{"formula": "HfVS₄", "sg": "I4̄m2, tetragonal", "case": "P = 5 GPa", "xc": "WC", "electronic DOS in a window of about ±0.2 eV centered on the Fermi energy [states/eV per atom]": 0.477, "DOS spin polarization near E_F [%]": 22.78, "largest single-site spin moment (m_max) [Bohr magnetons]": 0.467}